α-quartz silica, lithium at an interstitial site (Li(i)), charge 0, spin 1/2, about C1 symmetry, nucleus: O with 2 Si at 1.62 to 1.71 Å, 1.71 Å from the atom with the most spin / hybrid DFT (HSE06) (remark: this charge is never the stable one; its structure isn't quite that of the measured centre) / net p spin on the atom (in its PAW sphere) 0.098 electrons
OH-terminated amorphous TiO2 (4.1 OH nm⁻²), reaction OH* + AcOH → OAc* + H2O (AcOH = acetic acid), 10 Pa gas pressure, 1.46 nm² cell / transition-state theory on r²SCAN+rVV10 (remark: this method missed its lab check on sticking probabilities; one patch of a glass that a learned potential made) / Arrhenius activation energy of the reaction from the adsorbed state (250 °C) 0.12 eV / log10 of the prefactor of the reaction from the adsorbed state in s⁻¹ (250 °C) 12.7 / log10 of the rate constant of the reaction from the adsorbed state in s⁻¹ (250 °C) 11.5 / log10 of the reverse rate constant in s⁻¹ (250 °C) 12.3 / log10 of the reaction probability per collision (250 °C) 0.0
interstitial O in amorphous In-Zn oxide (In:Zn = 1:1), at a site where it rests at charge 0 as a peroxide ion, with O bonded to Zn at 2.04 Å, In at 2.21 Å, Zn at 2.27 Å, and O bonded to Zn at 2.07 Å, In at 2.17 Å, Zn at 2.28 Å, Fermi level at the conduction band minimum, against ½O2 / DD-PBE0 (remark: a learned potential made the glass; not checked against measurements, and a related check on crystals missed; a single hole may be bound too weakly; one site in one model) / formation energy (charge -1) 0.06 eV
Mo(110), with half a layer of O in threefold hollows (2×1), one impact of a neutral 25 eV Ar atom, incident along the normal, aimed at a point 0.1 Å from the highest Mo atom, on a line that passes 1.77 Å from O 1.1 Å above the top and 1.78 Å from O 1.1 Å above the top, slab at 0 K, depths below the host's highest atom, negative above it / r²SCAN molecular dynamics (remark: one trajectory, not a mean) / gain in potential energy (at 1.2 fs) -0.03 eV / gain in potential energy (at 7.1 fs) 0.03 eV / gain in potential energy (at 13 fs) 0.65 eV / gain in potential energy (at 19.1 fs) 3.22 eV / gain in potential energy (at 27.8 fs) 16.75 eV / gain in potential energy (at 29.3 fs) 17.37 eV
the aqueous conversion of [ReO3(HO2)(H2O2)(H2O)] (distorted octahedral, singlet, ligand bound by 1 O and 1 OH, protonated at O ×2 and coordinated O) to [ReO2(HO2)(O2)] (trigonal bipyramidal, singlet, ligand bound by 3 O, protonated at O), balanced by liquid water; ligand, in any protonation state: peroxide / ωB97M-V/SMD//B3LYP-D4 with no outer waters (remark: not checked against measurements) / standard Gibbs energy change at 25 °C -20.3 kJ/mol
C6* chain scission to CCCC* and C2* over Al-terminated RuAl(100), chain-C6: a chain of bare carbon atoms / harmonic transition-state theory on r²SCAN+rVV10//rev-vdW-DF2 (remark: the same calculation in rev-vdW-DF2 missed its lab check on barriers) / log10 of the forward rate constant in s⁻¹ (200 °C) -0.6 / log10 of the forward rate constant in s⁻¹ (300 °C) 1.6 / log10 of the forward rate constant in s⁻¹ (400 °C) 3.2 / log10 of the backward rate constant in s⁻¹ (300 °C, per site at unit coverages) 3.2
H_i defect in amorphous In-Ga-Zn oxide, cation ratio In:Ga:Zn = 2:3:1 / hybrid DFT (HSE06) (remark: a learned potential made the glass; not checked against measurements) / standard deviation over sites of the lowest single-hop barrier (charge +1, the proton moves to another O) 0.27 eV
amorphous InGaZnO_x (In/Ga/Zn molar ratio 1/2/1), O atom (bonded to 3 Ga; 3.28 Å from the defect) at interstitial H (charge -1; as H on metal; nearest metals Zn at 1.8 Å, In at 1.9 Å, Zn at 2.8 Å, Ga at 3.0 Å and Zn at 3.2 Å) / LAK on r²SCAN geometries (remark: such values missed their lab check; a learned potential made the glass; usually not the lowest form at this charge; includes a lasting rearrangement of the glass) / quadrupole coupling C_Q of ¹⁷O 4.88 MHz
process SiCl(OSiH3)(g) + e⁻ → Si(OSiH3)(g) + Cl⁺(g) + 2e⁻ / CCSD(T)//ωB97X-D3(BJ) (remark: not checked against measurements) / thermochemical threshold energy at 0 K 17.53 eV
the gas-phase addition WO2Cl2 + SiH4 → W(SiH3O)(OH)Cl2 / ωB97X-D3(BJ) / Hirshfeld charge on the W in the first reactant 0.78 e / H-Si distance (reacting bond in the second reactant) 1.48 Å / H-Si Mayer bond order (reacting bond in the second reactant) 0.96
cubic Cu (copper) (Fm-3m, #225), [011]-oriented step edge on the (100) face, unreconstructed monolayer-high step modeled by a (7 -1 1) vicinal slab with 8.8 Å terraces, at the Cu site having 10 neighbors within a radius of 3.03 Å / DFT (PBEsol) / outward displacement from the bulk site (normal to the vicinal surface) 0.06 Å / mean change in its bond lengths from the bulk -0.1 % / centre of its occupied d states (relative to the Fermi level) -2.67 eV
amorphous InGaZnO_x (In/Ga/Zn molar ratio 3/1/1), O atom (bonded to 2 In and 2 Zn; 2.54 Å from the defect) at an O vacancy (charge 0; the missing O was bonded to 2 In and 1 Zn; nearest metals In at 1.3 Å, In at 2.2 Å, Zn at 2.8 Å, Ga at 3.2 Å and In at 3.5 Å) / DFT (r2SCAN) (remark: not checked against measurements; a learned potential made the glass; includes a lasting rearrangement of the glass; with the core hole its sign may differ) / initial-state O 1s binding-energy shift (relative to its element's mean in the defect-free film) 0.44 eV / initial-state O 1s binding-energy shift (relative to the same atom without the defect) 0.54 eV
hydroxylated α-Al2O3(0001), with 15.3 bridging OH per nm², Cl atom (bonded to Ge; accepting 2 H bonds from O; one of 2 alike) of intact adsorbed GeCl2, coverage 0.73 per nm² / PBEsol ΔSCF on r²SCAN+rVV10 geometries (remark: its lab check passed, but had no case like this) / core-level Cl 2p3/2 binding energy (from the vacuum level of the adsorbate-free surface, calibrated to one measured line) 202.82 eV
Si(001)-(2×1)-Cl surface, reaction Si2H6(g) + Cl* → SiH3* + SiH3Cl(g) (exchange with a surface group; the two bonds swap partners) at a surface Si atom, periodic surface cell, 2.36 nm² / transition-state theory on r²SCAN+rVV10 (remark: not checked against measurements) / log10 of the rate of crossing the barrier in s⁻¹ (from the gas at 1 Torr, per free site, 400 °C) -15.1 / log10 of the rate of crossing the barrier in s⁻¹ (from the gas at 1 Torr, per free site, 600 °C) -11.3 / log10 of the rate of crossing the barrier in s⁻¹ (from the gas at 1 Torr, per free site, 800 °C) -8.8 / log10 of the rate of crossing the barrier in s⁻¹ (from the gas at 1 Torr, per free site, 1000 °C) -7.1 / log10 of the rate constant of crossing the barrier in s⁻¹ (from the adsorbed state, 400 °C) -6.7
amorphous InGaZnO_x (In/Ga/Zn molar ratio 5/1/3), O atom (bonded to 3 In and 1 Zn; 2.96 Å from the defect) (the lower in shift of 2 such) at an O vacancy holding one H (charge -1; as H on metal; the missing O was bonded to 1 Ga and 2 Zn; nearest metals In at 1.6 Å, In at 1.8 Å, Zn at 1.9 Å, Zn at 3.5 Å and In at 3.6 Å) / DFT (r2SCAN) (remark: not checked against measurements; a learned potential made the glass; it may ionize in a larger cell; metals trap two of the electrons, and in HSE06 such forms are almost never as stable as charge +1; without the cell's charged background, about 0.2 eV higher per unit of positive charge; with the core hole its sign may differ) / initial-state O 1s binding-energy shift (relative to its element's mean in the defect-free film) -0.08 eV / initial-state O 1s binding-energy shift (relative to the same atom without the defect) -0.09 eV
gas-phase dissociative electron attachment e⁻ + MoCpH → MoH⁻ + Cp / ωB97M-V//ωB97X-D3(BJ) (remark: not checked against measurements; a ground state's spin is unsure) / thermochemical threshold energy at 0 K 2.60 eV
gaseous SnCl(NH2)3⁻, doublet, anion of: triamidochlorotin / ωB97X-D3(BJ) / Hirshfeld charge on the Sn atom 0.33 e / Hirshfeld charge on the Cl atom -0.49 e / least positive Hirshfeld charge on one amido ligand -0.29 e / most positive Hirshfeld charge on one amido ligand -0.27 e / Hirshfeld spin population on the Sn atom 0.53 / Hirshfeld spin population on the Cl atom 0.15
amorphous InGaZnO4 of low density (4.75 g/cm³), Zn atom (bonded to 4 O at 1.90 to 2.00 Å), defect-free, quenched sample 3 / DFT (r2SCAN) (remark: such values missed their lab check; a learned potential made the glass) / quadrupole coupling C_Q of ⁶⁷Zn 26.7 MHz / field-gradient asymmetry η 0.34
clean NiSi(010) surface (indexed in Pnma with b as the shortest axis), surface Si atom (bonded to H, 4 Ni and Si; 0.1 Å above the adsorbate-free surface's top heavy atom) beside reacted SiH3 (split into SiH2 (on Ni and Si) and H (on Si)), θ = 0.89 nm⁻² / r²SCAN+rVV10 (remark: the thin slab distorts; the surface is metastable, as it has a lower form; other products may be lower) / bond length Si-H 1.50 Å / shortest bond length Si-Ni 2.27 Å / longest bond length Si-Ni 2.36 Å / bond length Si-Si 2.59 Å
gaseous GaF2(OH), name: difluoro(hydroxo)gallium / ωB97M-V//ωB97X-D3(BJ) / change in the cation's energy on relaxing from the neutral's geometry -0.96 eV / change in the anion's energy on relaxing from the neutral's geometry -1.05 eV
reaction 2 Ni(acac)2(g) + 1/2 Si2Cl6(g) + 31/2 H2(g) → Ni2Si(s) + 10 C2H4(g) + 3 HCl(g) + 8 H2O(g), acac: acetylacetonate / rev-vdW-DF2 (remark: this method missed its lab check, putting depositions too far uphill) / electronic reaction energy 1.80 eV / reaction free energy with each gas at 1 bar (200 °C) -0.78 eV / reaction free energy with each gas at 1 bar (300 °C) -1.65 eV / reaction free energy with each gas at 1 bar (400 °C) -2.46 eV
Co(CH3NC(CH3)NCH2)(Me-amd) adsorbed on Al/Co-terminated CoAl(110), Me-amd: N,N'-dimethylacetamidinate / rev-vdW-DF2 / shortest bond from adsorbate Co to surface Co 2.26 Å / shortest bond from adsorbate Co to surface Al 2.61 Å / shortest bond from adsorbate C to surface Co 2.05 Å / shortest bond from adsorbate C to surface Al 2.43 Å / shortest bond from adsorbate H to surface Co 1.65 Å / shortest bond from adsorbate N to surface Al 2.00 Å
bare W(110), inhibitor layer of bis(dimethylamino)dimethylsilane (bound by SiMe2(NMe2)2 → SiC4H12N* + C2H6N*), 1.48 nm² cell / RPBE//r²SCAN+rVV10 (remark: r2SCAN+rVV10 missed its lab check on layers' densities and losses) / reaction energy per added molecule (from 0 to 0.7 per nm²) -0.80 eV / reaction energy per added molecule (from 0.7 to 1.3 per nm²) 0.08 eV / reaction energy per added molecule (from 1.3 to 2 per nm²) 5.67 eV
hexagonal TaN (tantalum nitride) (P-6m2, #187), substrate-free layer, 1.76 nm thick, parallel to the (11-20) plane, 12-layer slab / DFT (r2SCAN) (remark: magnetic here, unlike the bulk, perhaps spuriously) / density of states at the Fermi level 0.168 states/(eV atom)